{"compound": "SrPbF4", "space_group": "R-3m", "method": "SevenNet-l3i5 (machine-learned potential)", "lowest Γ-point phonon frequency excluding acoustic modes (imaginary reported as negative) [cm-1]": 63.72}
{"compound": "tetragonal tungsten disilicide", "system": "-2.25% biaxial strain in (100), no Poisson relaxation", "method": "DFT-PBE", "lowest Γ-point phonon frequency excluding acoustic modes (imaginary reported as negative) [cm-1]": 273.4}
{"compound": "lithium hexafluoroarsenate", "space_group": "R-3", "system": "lattice parameters set to LiPF6 values", "method": "DFT-PBEsol", "lowest Γ-point phonon frequency excluding acoustic modes (imaginary reported as negative) [cm-1]": 118.7, "mean high-frequency relative permittivity": 2.141, "orientationally averaged refractive index in the long-wavelength limit": 1.463, "birefringence (n_e − n_o)": 0.002}
{"compound": "K3NaCr2O8", "space_group": "P-3m1", "system": "at 6 GPa", "method": "PET-OMAD-S (machine-learned potential)", "lowest Γ-point phonon frequency excluding acoustic modes (imaginary reported as negative) [cm-1]": 47.15}